DFT results

| formula | method | remark | electron barrier [eV] | hole barrier [eV] |
|---|---|---|---|---|
| IrGe/InP(110) | r²SCAN with HSE06 band edges | this method failed a lab check: a barrier's change between two contacts on one III–V crystal; this method failed a lab check: a barrier's change between two nitrides or other such compounds on Si or Ge | 0.360 | 0.976 |
| AuSn(101̄0) on ZnGeAs₂(101) | r²SCAN+rVV10 with HSE06 band edges | this method failed a lab check: a barrier's change between two metals on one substrate | 0.648 | 0.373 |